We ran rev-vdW-DF2 on N2O* → NO* + N* on Ir(111) precovered with 2.9 CH2CHCH2/nm² (lateral cell area: 1.03 nm²) (remark: the barrier may be far too high, as the path may not begin at the reactant's lowest pose) and found that its length of the breaking N-N bond at the TS is 1.63 angstrom, its imaginary frequency of the transition state (magnitude, rigid slab) is 294 cm⁻¹, its q_ads(TS), net Bader charge is -1.16 e and its change in forward activation energy on including zero-point energy is -0.04 eV. We ran r2SCAN+rVV10 on the band of the bend of CH bonded to two C and Hf (mixed with the C-C stretch of CH bonded to two C and Hf; the 3rd highest in wavenumber of 7 such; 3 modes per cell) at the reacting site after the step O-H* + Hf(MeCp)2Me(OMe) → O-Hf(MeCp)Me(OMe)* + MeCpH on α-cristobalite SiO2(101) with 4.9 single silanols per nm² (1.6 nm² cell) (remark: not checked against measurements; the product may have lower forms) and found that its integrated IR absorption intensity per cell, polarised along the surface normal is 5.5 km/mol. We ran DFT (r2SCAN) on Cu interstitial at a threading edge dislocation in ZnO (zinc monoxide) (space group P6_3mc, no. 186) (Burgers vector 1/3⟨11-20⟩, line along [0001], glide plane (1-100), core structure: 8 ring, one defect per 10.4 Å of line) and found that its shortest interatomic distance to Cu at the core in charge state +1 is 1.78 angstrom, its q_Löwdin(Cu) at the dislocation core, defect charge q = +1 is 0.62 e, its distance r from the core center, most stable site, charge state +1 is 3.2 angstrom and its excess Voronoi volume of its most stable site in the clean dislocation core, for charge state +1 is 0.3 %. We ran LAK on r2SCAN geometries on an O atom (of a hydroxyl; neighbours Ga at 1.97 Å (which has 5 O), In at 2.22 Å (6 O), In at 2.36 Å (6 O); H at 1.007 Å; 1.01 Å from the defect) at interstitial H (charge -1; as a hydroxyl; nearest metals Ga at 2.4 Å, In at 2.7 Å, Ga at 2.8 Å, Ga at 3.0 Å and Ga at 3.0 Å) in amorphous oxide with a metal composition of In:Ga:Zn = 3:2:1 (remark: such values missed their lab check; a learned potential made the glass; metals trap two of the electrons, and in HSE06 such forms are almost never as stable as charge +1; the sign means little, as η is near 1) and found that its NQCC C_Q for ¹⁷O is 4.30 MHz and its η (EFG) is 0.94. When the complex formed by a Ca substitutional on Al and a Zr substitutional on Al (CaAl–ZrAl) in AlN (aluminium nitride) (charge -1, spin 1/2, about Cs symmetry, nucleus: N with 4 Al at 1.92 to 1.95 Å and 1 Zr at 2.73 Å, 2.73 Å from the atom with the most spin) is calculated with r2SCAN on HSE06 geometries (remark: rough, as it's sensitive to the k-mesh; in a test radical the isotropic part was over 25% off the all-electron value), the isotropic part of the nitrogen-14 hyperfine tensor is 6.93 MHz and the dipolar hyperfine coupling T of ¹⁴N (A∥ = A_iso + 2T) is 0.77 MHz. When antipolar orthorhombic (Pbca) Hf0.5Zr0.5O2 doped with 12.5 cat.% Y, charge-compensated by oxygen vacancies on 3.12% of the O sites (Hf14Zr14Y4O62 SQS supercell, one configuration, matched to the polar phase's (001) plane at 0% biaxial strain, own lowest-energy orientation) is calculated with HSE06 on r2SCAN+rVV10 geometries (remark: not checked against measurements), the calculated bandgap energy (counting any defect levels) is 5.3 eV. When an atomic N adlayer on the Si-terminated NiSi2(111) surface (5.9 N atoms per nm²) is calculated with r2SCAN+rVV10 on rescaled rev-vdW-DF2 geometries (remark: the same calculation in rev-vdW-DF2 missed its lab check on pure metals; the layer reconstructs the surface, and other reconstructions may be lower), the integral adsorption energy per N atom relative to gaseous NH3 − 3/2 H2, negative if exothermic is 1.09 eV. We ran a mean-field microkinetic model on r2SCAN+rVV10//rev-vdW-DF2 (worse than guessing on published processes) on thermal ALD of Rh on Rh(100) from Rh(C2H4)2(acac), then H2O (doses: 10 Pa for 2 s then 100 Pa for 10 s, with 5 s purges, acac: acetylacetonate) (remark: this model missed its lab check; the model has no sink for the precursor's carbon, so any that stays limits growth; no sign that the precursor is stable; saturation is unsure, as dense layers rebuild the surface) and found that its upper temperature limit of the ALD window (scanned from 50 to 400 °C) is 400 °C. We ran PBEsol on r2SCAN+rVV10 geometries on a shorted capacitor of wurtzite ZnO (0001) between N-ended HfN(111) electrodes (8 cation planes thick, rock-salt HfN strained to fit the film, abrupt single-domain model) (remark: the same calculation in HSE06 missed its lab check; an electrode reconstructed; sensitive to the k-mesh; carriers spilled into the film in r2SCAN+rVV10, so barriers and fields reflect a pinned band edge, not the interface) and found that its φBn at the interface where P points from the electrode into the film is -1.31 eV, its electron SBH at the interface on the head side of the polarization vector is -0.47 eV, its hole SBH at the interface on the tail side of the polarization vector is 2.01 eV and its hole barrier height for polarization directed toward the interface is 1.18 eV. When the reaction O-H* + O-Ti(OMe)3* → (O)2Ti(OMe)2* + MeOH (later ligand exchange; following O-H* + Ti(OMe)4 → O-Ti(OMe)3* + MeOH; the grafted Ti is bonded to one O and one OH of the surface) on hydroxylated (001) surface of anatase TiO2, bearing 4.7 terminal OH groups per square nanometre (lateral cell area of 1.28 nm²) is calculated with ωB97M-V//r2SCAN+rVV10 (remark: r2SCAN+rVV10 missed its lab check on barriers; may be largely strain), the activation energy is 0.81 eV and the activation energy of the reverse reaction starting from the adsorbed products is 0.06 eV. When the band of the C-C stretch of CH bonded to two C and Ru (mixed with the bend of CH bonded to two C and Ru; 2 modes per cell) at the reacting site after the step N-H* + Ru(EtCp)(dmpd) → N-Ru(EtCp)* + Hdmpd (dmpd = 2,4-dimethylpentadienyl) on β-Si3N4(0001) covered with NH2 (6.0 nm⁻²) and NH (6.0 nm⁻²) (A_cell = 1.5 nm²) is calculated with r2SCAN+rVV10 (remark: not checked against measurements; the product may have lower forms), the integrated IR absorption intensity per cell, polarised along the surface normal is 0.3 km/mol. We ran DFT (r2SCAN) on Al2Sc (space group Fd-3m, no. 227) (remark: not checked against measurements) and found that its bulk Sharvin conductance per unit area in the [1-10] direction at room temperature is 0.544 ×10¹⁵ S/m².